| formula | space group | case | method | remark | electron affinity [eV] |
|---|---|---|---|---|---|
| cesium tetrabromogallate (CsGaBr4) | Pnma, #62 | (100) face, d_slab = 12.2 Å | HSE12 | - | 2.60 |
| Mo2SSe2Te | - | P substituting for Se (site 2 of 2) in a sheet, 1 in 12 | GGA-PBEsol | doubtful | 4.66 |